First-principles data

Compound & Case & Theory & Bader charge of the reacting Ru atom at the transition state [e] & Bader charge of the reacting C atom at the transition state [e] & Bader charge of the reacting H atom at the transition state [e] \\
\hline
bare Ru(0001) & reaction Hf(NMe2)4 → C8H23HfN4* + H* (by C-H scission; Hf(NMe2)4 = tetrakis(dimethylamido)hafnium) at a full inhibitor layer of 1,3-diisopropylimidazol-2-ylidene (bound by IiPr → C9H15N2* + ½ H2; 1.9 per nm²), less one molecule per cell,, 1.57 nm² cell & r2SCAN+rVV10 & 0.06 & 0.23 & -0.04 \\